Calculated properties

Compound	Space group	Functional	Result
AgCuMg6	No. 139	r²SCAN	field gradient Vzz (Cu) 0.78 ×10²¹ V/m²; field gradient's asymmetry (Cu) 0.00; quadrupole coupling size (Cu) 4.14 MHz; highest NQR line (Cu) 2.07 MHz; field gradient Vzz (Ag) 1.96 ×10²¹ V/m²; field gradient's asymmetry (Ag) 0.00
Ga2Ir4MgMn	No. 123	r²SCAN	field gradient Vzz (Mg) -0.07 ×10²¹ V/m²; field gradient's asymmetry (Mg) 0.23; quadrupole coupling size (Mg) 0.329 MHz; highest NQR line (Mg) 0.098 MHz; field gradient Vzz (Mn) -0.23 ×10²¹ V/m²; field gradient's asymmetry (Mn) 0.23
Mg2Ir5InB2	P4/mbm	r²SCAN	field gradient Vzz (Mg) -0.23 ×10²¹ V/m²; field gradient's asymmetry (Mg) 0.74; quadrupole coupling size (Mg) 1.13 MHz; highest NQR line (Mg) 0.312 MHz; field gradient Vzz (In) 6.31 ×10²¹ V/m²; field gradient's asymmetry (In) 0.00
CoCu2O6Se	No. 15	r2SCAN+U	field gradient Vzz (Cu) -12.3 ×10²¹ V/m²; field gradient's asymmetry (Cu) 0.14; quadrupole coupling size (Cu) 65.6 MHz; highest NQR line (Cu) 32.9 MHz; field gradient Vzz (Co) 10.3 ×10²¹ V/m²; field gradient's asymmetry (Co) 0.46
Al12CaO27Si4	No. 147	r²SCAN	field gradient Vzz (Ca) -5.22 ×10²¹ V/m²; field gradient's asymmetry (Ca) 0.00; quadrupole coupling size (Ca) 5.15 MHz; highest NQR line (Ca) 1.10 MHz
Nb3RuTa6	No. 11	r²SCAN	field gradient Vzz (Ru) -3.54 ×10²¹ V/m²; field gradient's asymmetry (Ru) 0.32; quadrupole coupling size (Ru) 39.4 MHz; highest NQR line (Ru) 11.6 MHz
LiC3O3N3H3Cl	R3m	r2SCAN+rVV10	field gradient Vzz (Li) 0.069 ×10²¹ V/m²; field gradient's asymmetry (Li) 0.00; quadrupole coupling size (Li) 0.067 MHz; highest NQR line (Li) 0.033 MHz; field gradient Vzz (C) 2.53 ×10²¹ V/m²; field gradient's asymmetry (C) 0.52
BaCsO4P	No. 11	r²SCAN	field gradient Vzz (Cs) 6.37 ×10²¹ V/m²; field gradient's asymmetry (Cs) 0.00; quadrupole coupling size (Cs) 0.528 MHz; highest NQR line (Cs) 0.113 MHz; field gradient Vzz (Ba) -4.76 ×10²¹ V/m²; field gradient's asymmetry (Ba) 0.19
O5Rb5Sb	No. 15	r²SCAN	field gradient Vzz (Sb) -3.36 ×10²¹ V/m²; field gradient's asymmetry (Sb) 0.65; quadrupole coupling size (Sb) 44.1 MHz; highest NQR line (Sb) 12.4 MHz
Al2BaO6Ti	No. 15	r²SCAN	field gradient Vzz (Ba) 15.0 ×10²¹ V/m²; field gradient's asymmetry (Ba) 0.06; quadrupole coupling size (Ba) 85.4 MHz; highest NQR line (Ba) 42.7 MHz; field gradient Vzz (Al) 0.73 ×10²¹ V/m²; field gradient's asymmetry (Al) 0.50
Li11P5Ti	No. 8	r²SCAN	field gradient Vzz (Ti) -3.09 ×10²¹ V/m²; field gradient's asymmetry (Ti) 0.07; quadrupole coupling size (Ti) 18.4 MHz; highest NQR line (Ti) 3.95 MHz
Mo2O6TiV	No. 146	r2SCAN+U	field gradient Vzz (Ti) 0.96 ×10²¹ V/m²; field gradient's asymmetry (Ti) 0.00; quadrupole coupling size (Ti) 5.72 MHz; highest NQR line (Ti) 1.23 MHz; field gradient Vzz (V) 0.33 ×10²¹ V/m²; field gradient's asymmetry (V) 0.00
As2BaO6	No. 193	r²SCAN	field gradient Vzz (Ba) -21.0 ×10²¹ V/m²; field gradient's asymmetry (Ba) 0.00; quadrupole coupling size (Ba) 120 MHz; highest NQR line (Ba) 60.0 MHz; field gradient Vzz (As) 0.78 ×10²¹ V/m²; field gradient's asymmetry (As) 0.00
AlLa2MgN	No. 123	r²SCAN	field gradient Vzz (La) -21.2 ×10²¹ V/m²; field gradient's asymmetry (La) 0.41; quadrupole coupling size (La) 106 MHz; highest NQR line (La) 22.3 MHz; field gradient Vzz (Mg) -3.04 ×10²¹ V/m²; field gradient's asymmetry (Mg) 0.00
Hf2ON2	C2/m	r²SCAN	field gradient Vzz (O) -1.68 ×10²¹ V/m²; field gradient's asymmetry (O) 0.55; quadrupole coupling size (O) 1.04 MHz; highest NQR line (O) 0.296 MHz
InScSe3Zn	No. 63	r2SCAN+rVV10	field gradient Vzz (Zn) -2.66 ×10²¹ V/m²; field gradient's asymmetry (Zn) 0.37; quadrupole coupling size (Zn) 7.85 MHz; highest NQR line (Zn) 2.30 MHz; field gradient Vzz (Sc) 1.89 ×10²¹ V/m²; field gradient's asymmetry (Sc) 0.13
F3H3InN	No. 39	r2SCAN+rVV10	field gradient Vzz (In) -13.2 ×10²¹ V/m²; field gradient's asymmetry (In) 0.02; quadrupole coupling size (In) 246 MHz; highest NQR line (In) 41.0 MHz; field gradient Vzz (N) -3.83 ×10²¹ V/m²; field gradient's asymmetry (N) 0.14
Yb7Co4InGe12	P4/m	r²SCAN	field gradient Vzz (Co) 2.83 ×10²¹ V/m²; field gradient's asymmetry (Co) 0.04; quadrupole coupling size (Co) 28.7 MHz; highest NQR line (Co) 6.16 MHz; field gradient Vzz (In) -8.91 ×10²¹ V/m²; field gradient's asymmetry (In) 0.00
La2Rh4InSn3	P-4m2	r²SCAN	field gradient Vzz (La) 4.88 ×10²¹ V/m²; field gradient's asymmetry (La) 0.04; quadrupole coupling size (La) 24.3 MHz; highest NQR line (La) 5.21 MHz; field gradient Vzz (In) -3.04 ×10²¹ V/m²; field gradient's asymmetry (In) 0.00
selenium tetrafluoride	No. 19	r2SCAN+rVV10	field gradient Vzz (Se) -29.5 ×10²¹ V/m²; field gradient's asymmetry (Se) 0.30
In2LaNiRh	No. 129	r²SCAN	field gradient Vzz (La) -2.16 ×10²¹ V/m²; field gradient's asymmetry (La) 0.00; quadrupole coupling size (La) 10.8 MHz; highest NQR line (La) 2.31 MHz; field gradient Vzz (Ni) -0.86 ×10²¹ V/m²; field gradient's asymmetry (Ni) 0.00
BiPt2Zr2	No. 127	r²SCAN	field gradient Vzz (Zr) 10.6 ×10²¹ V/m²; field gradient's asymmetry (Zr) 0.30; quadrupole coupling size (Zr) 45.3 MHz; highest NQR line (Zr) 13.4 MHz; field gradient Vzz (Bi) -5.52 ×10²¹ V/m²; field gradient's asymmetry (Bi) 0.00
Ca2LaN4Pa	No. 10	r²SCAN	field gradient Vzz (La) 16.8 ×10²¹ V/m²; field gradient's asymmetry (La) 0.91; quadrupole coupling size (La) 83.5 MHz; highest NQR line (La) 16.3 MHz; field gradient Vzz (Pa) 29.5 ×10²¹ V/m²; field gradient's asymmetry (Pa) 0.15
MgHf4SnC2	P-6m2	r²SCAN	field gradient Vzz (Mg) -2.55 ×10²¹ V/m²; field gradient's asymmetry (Mg) 0.00; quadrupole coupling size (Mg) 12.3 MHz; highest NQR line (Mg) 3.68 MHz; field gradient Vzz (Sn) -30.0 ×10²¹ V/m²; field gradient's asymmetry (Sn) 0.00